{"compound": "a single Ru adatom at an A step (with a square microfacet), with Sn in every third site of its edge, of Ru(0001)", "method": "DFT-PBEsol", "remark": "the same calculation in r2SCAN+rVV10 missed its lab check on barriers; the adatom is metastable, as it's lower once it enters or rearranges the surface; a lower route may have been missed; functionals disagree on its spin; the added element's arrangement is assumed", "hopping barrier on the upper terrace [eV]": 0.808}
{"compound": "zinc-blende SiGe", "space_group": "F-43m", "system": "Cu on Si's site, an ordered alloy, charge -1, atom: Si with 4 Ge at 2.37 to 2.41 Å, 3.9 Å from the defect", "method": "HSE06 ΔSCF on r2SCAN geometries", "remark": "such values missed their lab check; the ground state's spin is unsure; one k-point can split like atoms by about 0.3 eV; the frozen core may make Si's shifts 10 to 20% too large", "core-level Si 2p binding-energy shift (relative to the perfect crystal) [eV]": -0.46}
{"compound": "V_O + S near the interface of a-SiO2 on a-InGaZnO4", "system": "distance from interface 2 into the amorphous InGaZnO4: 0.7 Å", "method": "DFT-r2SCAN", "remark": "one site in one model; a lower structure may be missing; not checked against measurements", "binding energy (positive if bound) relative to a free S atom (charge +2 before and after) [eV]": 2.16, "binding energy (positive if bound) relative to a free S atom (Fermi level at the VBM of amorphous InGaZnO4) [eV]": 2.16, "binding energy (positive if bound) relative to a free S atom (Fermi level at mid-gap of amorphous InGaZnO4) [eV]": 2.16, "binding energy (positive if bound) relative to a free S atom (Fermi level at the CBM of amorphous InGaZnO4) [eV]": 3.27}
{"compound": "clean monoclinic HfO2(001) surface", "system": "O atom (bonded to Ru, and to 2 Hf of the surface; one of 2 alike) of intact adsorbed RuO4, 0.95 nm⁻² coverage", "method": "r2SCAN ΔSCF on r2SCAN+rVV10 geometries", "remark": "not checked against measurements; the surface is metastable, as it has a lower form; a bond of the surface opens", "core-level O 1s binding-energy shift (relative to O bonded to Ru in gaseous RuO4) [eV]": -2.83, "initial-state part of the O 1s shift (relative to O bonded to Ru in gaseous RuO4) [eV]": -1.38, "final-state (screening) part of the O 1s shift (relative to O bonded to Ru in gaseous RuO4) [eV]": -1.45}
{"compound": "α-Al2O3", "system": "Ir in an interstitial position, ground-state structure at each charge state q", "method": "DFT-HSE06", "remark": "the same atoms are lower as another defect; not checked against measurements", "lowest principal value of the elastic dipole (positive if it expands the crystal) (charge +3, Fermi level at the valence band top) [eV]": 15.8, "middle principal value of the elastic dipole (positive if it expands the crystal) (charge +3, Fermi level at the valence band top) [eV]": 15.8, "highest principal value of the elastic dipole (positive if it expands the crystal) (charge +3, Fermi level at the valence band top) [eV]": 60.7}
{"compound": "SiO2/Si0.5Ge0.5(001) strained to Si", "system": "Si dangling bond (backed by two Si and one Ge, a centre of the Pb family) near the interface, 0.9 Å into the Si0.5Ge0.5 from interface 1, total charge 0, reaction: Si-Cl + H2O → Si-OH + HCl", "method": "r2SCAN+rVV10 + transition-state theory with a kT/h prefactor", "remark": "one path at one site in one model; not checked against measurements", "log10 of the zero-point-corrected forward rate per second (at 125 °C)": 4.8, "log10 of the zero-point-corrected forward rate per second (at 400 °C)": 8.4, "log10 of the zero-point-corrected reverse rate per second (at 125 °C)": 9.5, "log10 of the zero-point-corrected reverse rate per second (at 400 °C)": 11.1}
{"compound": "β-Ga2O3", "space_group": "C2/m", "system": "vacancy–S complex (V_{Ga}–S_{O}), ground-state structure at each charge state q", "method": "DFT-r2SCAN", "remark": "not checked against measurements", "lowest principal value of the elastic dipole (positive if it expands the crystal) (charge -3, Fermi level at the valence band top) [eV]": -3.5, "middle principal value of the elastic dipole (positive if it expands the crystal) (charge -3, Fermi level at the valence band top) [eV]": 11.9, "highest principal value of the elastic dipole (positive if it expands the crystal) (charge -3, Fermi level at the valence band top) [eV]": 19.6}
{"compound": "Bi3SbTe6", "space_group": "R-3m", "system": "Au in an interstitial position, ordered alloy, at μ_Au = 0 eV with the elemental reference set to zero", "method": "r2SCAN+rVV10 with HSE06 band edges", "remark": "a lower state may be missing; not checked against measurements", "formation energy with Fermi level at valence band top (charge +1) [eV]": 0.51, "formation energy with Fermi level at valence band top (charge -1) [eV]": 1.86, "formation energy with Fermi level in mid gap [eV]": 0.86}